First-principles data

formula, theory, remark, "log10 of an upper bound on the rate constant in cm³ molecule⁻¹ s⁻¹ (100 °C, high-pressure limit)", "log10 of an upper bound on the rate constant in cm³ molecule⁻¹ s⁻¹ (200 °C, high-pressure limit)", "log10 of an upper bound on the rate constant in cm³ molecule⁻¹ s⁻¹ (300 °C, high-pressure limit)", "log10 of an upper bound on the rate constant in cm³ molecule⁻¹ s⁻¹ (400 °C, high-pressure limit)"
the gas-phase protolysis Sc(NH2)Cl2 + NH3 → Sc(NH2)2Cl + HCl, collision-limit rate theory on PW6B95-D3(BJ)//ωB97X-D3(BJ), "the same calculation in ωB97M-V missed its lab check on rates; no saddle was found, and the real rate may be far lower; the pair may be trapped as a complex", -24.7, -21.4, -19.1, -17.6